Simulation summary

| Crystal | Space group | System | Functional | Result |
|---|---|---|---|---|
| InPb$_{3}$Bi | Cm, no. 8 | - | isotropic Eliashberg theory in PBEsol, with spin-orbit coupling | T$_{c}$ (iso. Eliashberg, w/ SOC) 6.7 K |
| Li2CuTaS4 | P-42m | temperature: 300 | r2SCAN meta-GGA | r2SCAN BTE lattice thermal conductivity along c at 300 K 7.80 W/mK |